First-principles data

When Mg3FeInN4 (P21/c) is calculated with r2SCAN, the cell volume per atom is 12.3 Å³/atom.